Computed values

Calculations on ordered SnTe₀.₂₅S₀.₇₅ (Pm3̄m, No. 221) with PET-OMat-S (machine-learned potential) yield an elastic Debye temperature of 226.5 K.
Calculations on CsPbBr₂Cl (P4/mmm, No. 123) with PET-OMAD-S (machine-learned potential) yield an elastic Debye temperature of 128.0 K.
With PBEsol, we obtain for Li₄AgCl₃Br₂ (Immm, No. 71) an elastic Debye temperature of 270.0 K.
With PBE, we obtain for NiSnSb2 (R3m) an elastic Debye temperature of 126.3 K.
Calculations on Cd₂SO (P4/mmm, No. 123) with MACE-MPA-0 (machine-learned potential) yield an elastic Debye temperature of 298.1 K.
With MACE-MPA-0 (machine-learned potential), we obtain for GaScAlBN₄ (Aem2, No. 39) an elastic Debye temperature of 682.5 K.
With PBE, we obtain for Ga₂Al₂Sb₃As (R3m, No. 160) an elastic Debye temperature of 278.6 K.
Calculations on LiAgTa₂O₆ (R32, No. 155) with PBEsol yield an elastic Debye temperature of 436.0 K.
Calculations on PdSeS (P2₁3, No. 198) with SevenNet-0 (machine-learned potential) yield an elastic Debye temperature of 134.6 K.
Calculations on WCrO₆ (Imma, No. 74) with PET-OMat-S (machine-learned potential) (remark: doubtful: it relaxed to a cell whose proportions differ from the given one's by over 8%) yield an elastic Debye temperature of 346.3 K.
Calculations on Mg3CdZn4O8 (R-3m) with SevenNet-l3i5 (machine-learned potential) yield an elastic Debye temperature of 475.4 K.
Calculations on ordered Cd₀.₈Zn₀.₂Se (Cm, No. 8) with Stillinger-Weber (force field) yield an elastic Debye temperature of 259.1 K.
Calculations on Rb₂Sn₄Cl₅Br₅ (Cm, No. 8) with PET-OMat-S (machine-learned potential) yield an elastic Debye temperature of 101.6 K.
With MACE-MPA-0 (machine-learned potential), we obtain for CaMgSiCO₆ (R3, No. 146) an elastic Debye temperature of 489.2 K.
Calculations on Li₆AsPO₈ (Pm, No. 6) with r²SCAN yield an elastic Debye temperature of 596.9 K.
With PET-OMat-S (machine-learned potential), we obtain for CoAu3 (Pm-3m) (remark: not the ground state) an elastic Debye temperature of 148.8 K.
With MACE-MPA-0 (machine-learned potential), we obtain for Fe3NiAs2 (Pmn21) an elastic Debye temperature of 308.0 K.
With PBEsol, we obtain for ordered Ta₀.₅Nb₀.₅C (P6̄m2, No. 187) an elastic Debye temperature of 503.3 K.
Calculations on ordered Si₀.₂₅Ge₀.₇₅ (P4̄m2, No. 115) with PBEsol yield an elastic Debye temperature of 395.5 K.
Calculations on SnPbS₂ (P4/mmm, No. 123) with PBEsol yield an elastic Debye temperature of 253.0 K.
With SevenNet-0 (machine-learned potential), we obtain for Y₃InP₃N (P4/mmm, No. 123) an elastic Debye temperature of 356.6 K.
With PBEsol, we obtain for ZnSiN₂ (P3m1, No. 156) an elastic Debye temperature of 670.8 K.
Calculations on HfZrSiGeO₈ (I4̄, No. 82) with PBEsol yield an elastic Debye temperature of 581.6 K.
With LDA, we obtain for Li₂KAgF₄ (I4̄, No. 82) (remark: doubtful: it relaxed to a cell whose proportions differ from the given one's by over 8%) an elastic Debye temperature of 289.1 K.